First-principles data

1. α-cristobalite SiO2(101) slab bearing 4.9 single silanols (≡Si-OH) per square nanometer of surface, band of the symmetric C-H stretch of CH3 bonded to C (mixed with the symmetric C-H stretch of CH2 bonded to C and N; 2 modes per cell) at the reacting site after the step O-H* + SiMe3(NEt2) → O-SiMe2(NEt2)* + CH4, 1.6 nm² cell: rev-vdW-DF2 (remark: not checked against measurements; the product may have lower forms) infrared intensity (per cell, field normal to the surface) 12 km/mol
2. clean Si(001)-(2×1) surface, band of the antisymmetric Si-C stretch of C bonded to four Si (mixed with the bend of SiH bonded to C and two Si; skeletal bend at C bonded to four Si; one mode per cell) at the reacting site after the step SiH2Cl2(g) → SiHCl2* + H* (at the two atoms of one dimer (bare Si and bare C)), 2.4 nm² cell: r2SCAN+rVV10 (remark: not checked against measurements; the product may have lower forms; less sure, as it couples to atoms that were held) infrared intensity (per cell, field normal to the surface) 0.0 km/mol